First-principles data

| crystal | space group | method | computed smallest direct gap [eV] |
|---|---|---|---|
| BaScGeF | P4/nmm | hybrid DFT (HSE06) | 1.426 |